Formula  Symmetry  System  Theory  Remark  Result
Al8Cr  I4/mmm, tetragonal  (001) face, 3.9 Å thick  r2SCAN+SOC  -  work function 4.51 eV
Pd2MoSi3  Pmc2_1, orthorhombic  -  GGA-PBEsol  -  atomic volume 14.4 Å³ per atom
Ag2Ga2SeTe3  C2  Sb substituting for Te (site 2 of 2), 1 in 12  r2SCAN+D3(BJ)-ATM  -  net spin magnetic moment per cell 0.929 μB; largest single-site spin moment (m_max) 0.217 μB
InN  F-43m  Se substituting for N, 1 in 16  GGA-PBEsol  doubtful  substitutional energy -0.06 eV
CuPd3  Pm-3m, cubic  (311) face, 11.5 Å thick  MEAM (force field)  -  surface energy 1.62 J/m^2
Cu3Rh3Ir  P6_3/m, hexagonal  (0001) face, 8.6 Å thick  HSE  -  N(E) within ~0.2 eV of EF 0.615 states/eV per atom
IrTaSr  P4/nmm, tetragonal  neutral antisite strontium on the tantalum sublattice, relative to the pure elements, supercell of 24 atoms  PET-OMat-S (machine-learned potential)  -  defect formation energy 1.99 eV
Ca2SnO4  Pbam  Mn substituting for Sn, 1 in 8  HSE  -  a-axis lattice constant 5.725 angstrom; cell parameter along the b axis 9.695 angstrom; cell parameter along the c axis 3.239 angstrom; doped-site bond distance d_avg, averaged over the 6 nearest neighbours 1.961 angstrom; volume change per atom -1.314 %
La2RhNiB2N2  P-4m2  Al substituting for B, 25% Al  DFT-LDA  -  N(E) within ~0.4 eV of EF 0.348 states/eV per atom
Au14AgAl  P4/mmm  -  TM  -  N(E) within ~0.4 eV of EF 0.302 states/eV per atom
Hf2N  P-3m1, trigonal  (10-10) face, 13.9 Å thick  HSE  -  work function 3.54 eV
Al3CuNi2  P4/mmm, tetragonal  -  SevenNet-l3i5 (machine-learned potential)  -  stiffness matrix element C44 70.35 GPa; Poisson's ratio νH in the Hill approximation 0.371